DFT results

r2SCAN+U run on Ba2Ag2VF12 (space group #2) finished: bulk modulus = 42 GPa